Simulation summary

When Mg(0001)/PtSi(101) is calculated with r2SCAN+rVV10, the work of separation W_sep is 2.60 J/m^2, the smallest cross-interface atomic separation is 2.68 Å and the contact potential across the interface is -1.20 eV. When ScAl3(100)/β-MoTe2(001) is calculated with r2SCAN+rVV10, the work of separation W_sep is 0.846 J/m^2, the smallest cross-interface atomic separation is 2.77 Å and the contact potential across the interface is -0.910 eV. When Pnma CoB(210) on P6422 TaSi2(10-10) is calculated with r2SCAN+rVV10, the work of separation W_sep is 3.61 J/m^2, the smallest cross-interface atomic separation is 2.02 Å and the contact potential across the interface is 1.54 eV. We ran r2SCAN+rVV10 on Ag(001) in contact with baddeleyite-structured HfO2(−111) (remark: this method failed a lab check: a work of adhesion's change between two substrates) and found that its work of separation W_sep is 0.790 J/m^2, its adhesion energy W_ad (capped at twice the metal's surface energy) is 0.792 J/m^2 and its contact angle is 113 deg. We ran r2SCAN+rVV10 on HfRu(110)/Pd2Ge(10-10) and found that its work of separation W_sep is 3.69 J/m^2, its smallest cross-interface atomic separation is 2.51 Å and its contact potential across the interface is -0.0773 eV. When P63mc ZnO(0001)A on P-3m1 MgBr2(0001) is calculated with r2SCAN+rVV10, the work of separation W_sep is 0.582 J/m^2, the smallest cross-interface atomic separation is 1.93 Å and the potential step due to the interface dipole is -0.876 eV. We ran r2SCAN+rVV10 on CrN(100)/PtGeSe(100), coincidence cell 3 and found that its work of separation W_sep is 1.48 J/m^2, its smallest cross-interface atomic separation is 1.96 Å and its potential step due to the interface dipole is -0.902 eV. We ran r2SCAN+rVV10 on LaRu2(111)/Zr(0001) and found that its work of separation W_sep is 3.15 J/m^2, its smallest cross-interface atomic separation is 2.42 Å and its contact potential across the interface is -1.51 eV.